Calculations on [TeCl2(OH)2(H2O)](aq) (distorted square pyramidal, singlet) with ωB97M-V/SMD//B3LYP-D4 with no outer waters yield a minimum tellurium–chlorine Wiberg bond index of 0.51, a largest Te–Cl Wiberg bond order of 0.59, a smallest Te–O(hydroxide) Wiberg bond index (WBI) of 0.73, a largest Te–hydroxide Wiberg bond order of 0.76 and a Wiberg bond index for Te–O(aqua) of 0.12.